First-principles data

Task: estimate the PBEsol result for the (111) surface plane of Cu-Al-Sn compound Cu₂₄Al₇Sn (Fm3̄m, no. 225).
Answer: γ_surf 1.70 J m⁻²

Task: estimate the r2SCAN result for the (101̄0) surface plane of Cu₃Nb₇O₁₉ (copper niobium oxide) (P6₃/m, no. 176).
Answer: γ_surf 0.95 J m⁻²

Task: estimate the r2SCAN result for the (112̄6) surface plane of TlBa₂NbO₆ (thallium barium niobium oxide) (R3̄, no. 148) (remark: may be polar).
Answer: γ_surf 1.17 J m⁻²

Task: estimate the r2SCAN result for the (105) surface of MgNi2Si2 (I4/mmm) (no spin).
Answer: γ_surf 1.37 J m⁻²